Computed values

[ωB97M-V//r2SCAN+rVV10] amorphous HfO2 with 6.7 OH per nm², reaction O-H* + Y(MeCp)3 → O-Y(MeCp)2* + MeCpH (Y(MeCp)3 = tris(methylcyclopentadienyl)yttrium), 1.19 nm² cell (remark: not checked against measurements; one patch of a glass that a learned potential made; the gaseous product is hardly bound there): reaction energy (from the separated reactants to the adsorbed products) = -1.32 eV
[rev-vdW-DF2//r2SCAN+rVV10] α-cristobalite SiO2(101) with 4.9 OCH3 per nm², reaction OMe* + HfCl4 → Cl* + HfCl3(OMe), 1.63 nm² cell (remark: not checked against measurements): reaction energy (from the separated reactants to the adsorbed products) = 0.28 eV, reaction energy (from the separated reactants to the separated products) = 0.32 eV, desorption energy of the gaseous product = 0.04 eV
[HSE06-D3(BJ)//r2SCAN+rVV10] Si(100)-(2×1), with one OH and one H on each dimer, and every OH on the same side of the row, reaction Si-H* + RuCp2 → Si-Ru(C5H5)* + CpH (with further changes of bonds; RuCp2 = bis(cyclopentadienyl)ruthenium), 1.18 nm² cell (remark: not checked against measurements; other bonds change too): reaction energy (from the separated reactants to the separated products) = 0.67 eV
[RPBE//r2SCAN+rVV10] Ru(0001) (clean surface), reaction imidazole → N2C3H3* + H* (by N-H scission), 1.01 nm² cell (remark: not checked against measurements): reaction energy (from the separated reactants to the adsorbed products) = -0.49 eV